Within r2SCAN + Landauer transport, a NiAl bicrystal (CsCl structure type) with Al atoms replaced by Ni at its Σ9 (221)[11̄0] symmetric tilt boundary (with 1.35 solute atoms per square nanometre) (remark: this method missed its lab check on pure metals' clean boundaries; a lower structure may exist; may not be converged) is found to have a specific resistance added to the clean boundary's of 0.060 fΩ m², a specific resistance of 1.18 fΩ m², a mean electron reflection probability of 55.6 % and a Landauer conductance per area of 0.4712 ×10¹⁵ S/m².
the reaction TaCl5(g) + 13/2 Si2Cl6(g) → TaSi2(s) + 11 SiCl4(g) was studied in r2SCAN+rVV10//rev-vdW-DF2 (remark: this method missed its lab check, putting depositions too far uphill), where its electronic reaction energy equals -2.23 eV, its reaction free energy with each gas at 1 bar (200 °C) equals -4.02 eV, its reaction free energy with each gas at 1 bar (300 °C) equals -4.34 eV and its reaction free energy with each gas at 1 bar (400 °C) equals -4.64 eV.
Within r²SCAN, orthorhombic antipolar Hf₀.₅Zr₀.₅O₂ (space group No. 61, Pbca) containing silicon on 3.12% of its cation sites (σ = 0, single SQS configuration, Zr₁₆Hf₁₅SiO₆₄) (remark: not checked against measurements) is found to have a calculated band gap (counting any defect levels) of 4.24 eV.
S on Ru's site at the coherent twin boundary on (10-12) in Ru in P63/mmc was studied in PBEsol on r2SCAN geometries (remark: not checked against measurements; the reference site may not be converged; a lower structure may be missing), where its segregation energy (on the tighter site in the fault plane, negative if bound) equals -1.550 eV.
Within GGA-PBEsol, P at the Mo(110)/TiN(111) coincidence interface with Ti-terminated TiN (one solute atom per 0.98 nm², with TiN strained 0.2% and -2.7% to fit a 14:13 surface-cell match at 0.8° rotation) (remark: not checked against measurements; an idealized interface, with no sites tried inside the TiN) is found to have a segregation energy from a substitutional site in bulk Mo (negative if bound) (most stable site) of -0.78 eV.
The reaction Al* + 3 F* + HCOOH(g) → Al vacancy + AlF2(HCOO)(g) + HF(g) at a top Al atom (originally bonded to 2 O and 2 F) on a-Al₂O₃ with 7.2 F/nm² (lateral cell area of 1.11 nm²) was studied in rev-vdW-DF2//r2SCAN+rVV10 (remark: r2SCAN+rVV10 missed its lab check on which materials etch; one patch of a glass that a learned potential made; the surface is metastable, as it has a lower form), where its overall reaction energy per atom removed equals 2.50 eV.
Within r²SCAN, a Si dangling bond backed by two O and one Si near the SiO₂/Si(110) interface (1.4 Å into the amorphous SiO2 from interface 1, total charge 0, reaction: Si-H → bare Si + H on a nearby anion) (remark: one path at one site in one model; only H's modes are counted; the same calculation in HSE06 missed its lab check) is found to have a zero-point correction to the forward barrier (with hydrogen) of -0.081 eV, a zero-point correction to the forward barrier (with deuterium) of -0.057 eV, a zero-point correction to the reverse barrier (with hydrogen) of -0.163 eV, a zero-point correction to the reverse barrier (with deuterium) of -0.115 eV, a zero-point correction to the reaction energy (with hydrogen) of 0.082 eV and a zero-point correction to the reaction energy (with deuterium) of 0.058 eV.
Within collision theory for hard spheres 5 Å across, the NbI₄ + SiH₃I abstraction channel of the gas-phase NbI₅ + SiH₃ reaction (remark: not checked against measurements; no saddle was found, and the real rate may be far lower; one step's saddle wasn't found in DFT) is found to have a log10 of an upper bound on the rate constant in cm³ molecule⁻¹ s⁻¹ (100 °C, high-pressure limit) of -9.4, a log10 of an upper bound on the rate constant in cm³ molecule⁻¹ s⁻¹ (200 °C, high-pressure limit) of -9.3, a log10 of an upper bound on the rate constant in cm³ molecule⁻¹ s⁻¹ (300 °C, high-pressure limit) of -9.3 and a log10 of an upper bound on the rate constant in cm³ molecule⁻¹ s⁻¹ (400 °C, high-pressure limit) of -9.3.
Sn-substituted Pca2₁ HfO₂, 18.8% of cation sites (cell and ions relaxed to zero stress, single Hf₂₆Sn₆O₆₄ SQS cell, single-domain state, 1 along the long axis, 3 along P measured from the fluorite phase) was studied in r²SCAN (remark: not checked against measurements), where its elastic constant C11 equals 186 GPa, its elastic constant C22 equals 378 GPa, its elastic constant C33 equals 358 GPa, its elastic constant C23 equals 106 GPa, its elastic constant C13 equals 15 GPa and its elastic constant C12 equals 74 GPa.
Within scalar-relativistic r2SCAN, an isolated neutral Nb–Bi atom pair (lowest-energy electronic state found) is found to have a highest occupied orbital energy (0.9 Å apart) of -4.45 eV, a highest occupied orbital energy (1 Å apart) of -4.36 eV, a highest occupied orbital energy (1.1 Å apart) of -4.05 eV, a highest occupied orbital energy (1.2 Å apart) of -3.55 eV, a highest occupied orbital energy (1.3 Å apart) of -4.12 eV and a highest occupied orbital energy (1.4 Å apart) of -3.49 eV.
Within HSE, Si-site C in low quartz (silica) (net spin moment: 1 μB for charge -1, 0 μB for charge -2) (remark: it has rearranged away from the named sites; one charge is never the lowest (negative U); the same atoms are lower as another defect; a lower electronic state was found; such values missed their lab check) is found to have a relaxation energy (charge -1, from the geometry of charge -2) of 2.10 eV, a Huang Rhys factor (charge -1, from the geometry of charge -2) of 61, an effective phonon energy (charge -1, along the -1/-2 configuration coordinate) of 30 meV, a relaxation energy (charge -2, from the geometry of charge -1) of 1.92 eV, a Huang Rhys factor (charge -2, from the geometry of charge -1) of 47 and an effective phonon energy (charge -2, along the -1/-2 configuration coordinate) of 36 meV.
Within ωB97M-V//ωB97X-D3(BJ), loss of neutral NH₃ from W(CO)₂(NH₃)⁻ to form W(CO)₂⁻ in the gas phase (remark: not checked against measurements; spin-contaminated) is found to have a dissociation energy at 0 K of 0.60 eV.
Within r2SCAN with HSE06 band edges, Se on O's site in ZnInGaO4 in R3m (on the 3a site with 1 Ga + 3 Zn neighbours at a mean 1.98 Å) (remark: an unsure finite-size correction; a lower state may be missing; the host's gap may be too narrow) is found to have a transition level above valence band (+6/+2) of 0.91 eV and a transition level below conduction band (+6/+2) of 2.12 eV.
gaseous TaCl3I⁺ (cation of: trichloroiodotantalum) was studied in ωB97M-V//ωB97X-D3(BJ), where its ground-state spin multiplicity equals 1.
near-interface H interstitial in nitrided SiO₂/4H-SiC on the polar faces (1.0 Å into the amorphous SiO2 from interface 2, the C face, (000-1), of 4H-SiC against nitrided SiO2, bonded to 1 O at charge +1, bonded to 1 O at charge -1, Fermi level at the VBM of 4H-SiC, against H2 molecules) was studied in r²SCAN (remark: one site in one model; the H stays a proton, with its electrons on the stack's own atoms; not checked against measurements), where its formation energy (charge 0) equals -0.26 eV and its formation energy (charge -1) equals 0.76 eV.
Within optB88-vdW//r2SCAN+rVV10, MoCl5 adsorbed on a full inhibitor layer of butylphosphonic acid (bound by BuPO3H2 + OH* → PC4H10O3* + H2O; 4.7 per nm²) on non-crystalline Ta₂O₅ with 4.7 surface OH groups per square nanometer (lateral cell area: 1.27 nm²) (remark: not checked against measurements; one patch of a glass that a learned potential made; the slab has a lower form) is found to have a molecular adsorption energy (negative if bound) of -0.81 eV.
Al-doped rutile TiO₂ with 2 Al replacing Ti and 1 O vacancy per 16 formula units (lowest arrangement found, (101) film clamped to the lattice of IrO2, space group Cm, the ideal rutile cell's axes, single domain at 0 K and fixed strain) was studied in LDA (remark: the same calculation in r2SCAN+rVV10 missed its lab check; the rutile cell can't hold a distortion that may lower it; functionals give different space groups; for one orientation of the dopants; the cell is polar, so this may be a frozen ferroelectric's response; undoped rutile TiO2 comes out much too soft), where its permittivity between fields of ±1 MV/cm (normal to the film) equals 167, its polarization induced by 1 MV/cm (normal to the film, in the stiffer sense) equals 14.57 μC/cm² and its energy density stored at 1 MV/cm (normal to the film, in the stiffer sense) equals 6.03 J/cm³.
Within r2SCAN on HSE06 geometries, Ti-site Cu in tetragonal strontium titanate (charge -1, spin 1, about C1 symmetry, nucleus: Ti with 6 O at 1.91 to 2.01 Å, 3.9 Å from the atom with the most spin, mean of 3 alike) (remark: some of the distortion may be the host's own) is found to have a net spin on the atom (in its Voronoi cell) of 0.015 electrons.
the gas-phase dissociative electron attachment e⁻ + WCl5(NEtMe) → WCl4(NEtMe) + Cl⁻ was studied in PBE0-D3(BJ)//ωB97X-D3(BJ) (remark: not checked against measurements), where its thermochemical threshold energy at 0 K equals -1.26 eV.
Within transition-state theory with Eckart tunneling on ωB97M-V//ωB97X-D3(BJ), the gas-phase silylation Ti(CH3)Cl3 + Si2H6 → Ti(SiH3)(CH3)Cl2 + SiH3Cl (remark: not checked against measurements) is found to have a log10 of the reaction probability per collision (100 °C, high-pressure limit) of -29.6, a log10 of the reaction probability per collision (200 °C, high-pressure limit) of -24.6, a log10 of the reaction probability per collision (300 °C, high-pressure limit) of -21.3 and a log10 of the reaction probability per collision (400 °C, high-pressure limit) of -18.9.
Within dielectric-dependent r2SCAN hybrid on r2SCAN geometries, the 30° Shockley partial in zinc telluride in F4̄3m, cubic (Burgers vector 1/6⟨112⟩, line along ⟨110⟩, glide plane (111), core structure: glide set, unreconstructed, dipole array with cores 20 Å apart) (remark: the same calculation in r2SCAN missed its lab check) is found to have a core energy above that of the lowest structure in r2SCAN (mean of the Te and Zn cores) of 0.003 eV/Å.
Within rev-vdW-DF2//r2SCAN+rVV10, Pt(MeCp)Me3 adsorbed on β-Si3N4(0001) with 6.0 NH2 and 6.0 NH per nm² (non-dissociative adsorption, θ = 0.67 nm⁻²) (remark: not checked against measurements) is found to have an adsorption energy (negative if bound) of -0.52 eV.
Within rev-vdW-DF2, AlF₃ on the (110) surface of molybdenum (remark: this method missed its lab check on binding energies) is found to have a harmonic free energy of adsorption at 10 Pa (200 °C) of -0.71 eV, a harmonic free energy of adsorption at 10 Pa (300 °C) of -0.46 eV and a harmonic free energy of adsorption at 10 Pa (400 °C) of -0.22 eV.
the gas-phase reaction VF4 → VF3 + F was studied in a collision-limit estimate on ωB97M(2)//PBE0-D3(BJ) (remark: not checked against measurements), where its log10 of an upper bound on the high-pressure rate constant in s⁻¹ (200 °C) equals -32.9, its log10 of an upper bound on the high-pressure rate constant in s⁻¹ (300 °C) equals -24.1 and its log10 of an upper bound on the high-pressure rate constant in s⁻¹ (400 °C) equals -18.0.